Simulation summary

According to r2SCAN+rVV10, C18H14O (P21) has a mean Bader basin volume (C) of 11.5 Å³, a mean Bader basin volume (H) of 6.3 Å³ and a mean Bader basin volume (O) of 15.6 Å³.
At the r2SCAN+U+rVV10 level, K3Tl3MnBr8 (R-3m) shows a magnetisation of 0.11 T.
According to r²SCAN, Pd5GaAs (P4/mmm) has a mean interband ε2 from 800 to 2500 nm of 44.
According to r²SCAN, La3Pd2Ge4 (C2/m) has a field gradient Vzz (Pd) of 11.5 ×10²¹ V/m², a field gradient's asymmetry (Pd) of 0.07, a quadrupole coupling size (Pd) of 184 MHz and a highest NQR line (Pd) of 55.0 MHz.
At the r2SCAN+rVV10 level, CaAuScTe3 (P21/m) shows a shear modulus of 21.8 GPa, a Young's modulus of 56.3 GPa, a Poisson ratio of 0.29, a density of 6.74 g/cm³, a hydrostatic bulk modulus of 45.2 GPa and a universal anisotropy index of 0.52.
At the r2SCAN+rVV10 shifted to the HSE06 gap level, Tl2SrBr4 (C2/m) shows an onset of direct absorption at 1 per μm of 3.99 eV, a calculated onset above band gap of 0.00 eV, an onset of direct absorption at 10 per μm of 4.48 eV, a direct absorption at 589 nm of 0.00 per μm and an efficiency of an ideal solar cell 0.5 μm thick by direct absorption of 0.0 %.
At the r²SCAN level, PdIn8Sn2 (C2/m) shows a states at Fermi level with spin-orbit coupling of 0.39 per eV per atom.
According to r²SCAN, BaAg2Sn2 (I4/mmm) has an electrons per atom (filled shells, Sn 5p) of 3.3 and a band centre from the Fermi level (filled shells, Sn 5p) of -2.24 eV.
At the r2SCAN+U level, CaFeGe2O6 (P21/c) shows a nearest neighbours (Ge–O) of 1.71 Å, a nearest neighbours (Fe–O) of 2.01 Å and a nearest neighbours (Ca–O) of 2.36 Å.
According to r²SCAN, Mg4In2Sn3 (P-1) has a nearest neighbours (Mg–In) of 3.11 Å and a nearest neighbours (Mg–Sn) of 3.11 Å.
According to r²SCAN, In5Ga5Sn (P-6m2) has a width of hyperbolic range of 0.00 eV and a mean interband ε2 from 800 to 2500 nm of 105.
At the r2SCAN+rVV10 level, Rb3AgMg2Cl9 (P-3m1) shows a magnetisation of 0.031 T and a spin polarisation at Fermi level of -100 %.
According to r²SCAN, Mg2Ni3Rh (P63/mmc) has a field gradient Vzz (Mg) of 0.39 ×10²¹ V/m², a field gradient's asymmetry (Mg) of 0.00, a quadrupole coupling size (Mg) of 1.89 MHz, a highest NQR line (Mg) of 0.566 MHz, a field gradient Vzz (Ni) of 0.80 ×10²¹ V/m² and a field gradient's asymmetry (Ni) of 0.20.
At the r2SCAN+rVV10 level, K6TaAs4 (P63mc) shows a magnetic moment of 0.09 μB/atom.
At the r2SCAN+U shifted to the HSE06 gap level, BaV13O18 (P1) shows a refractive index at long wavelengths of 2.67, an electronic permittivity of 7.13, a refractive index at 589 nm of 2.58, a birefringence at long wavelengths of 0.347, a birefringence at 589 nm of 0.592 and an onset of direct absorption at 1 per μm of 1.58 eV.
According to r²SCAN, Ti2V3Cr (R-3m) has a colour CIELAB (L*) of 83, a colour CIELAB (a*) of 0.00, a colour CIELAB (b*) of 3 and a colour CIELAB (C*) of 3.